Calculated properties

Calculations on Te diffusion along the Σ5 (310)[001] symmetric tilt grain boundary in fcc Rh with RPBE (remark: the same calculation in r2SCAN missed its lab check; may depend on the cell's width) yield an activation energy for migration of the Te interstitial or interstitialcy along [001] of 0.53 eV.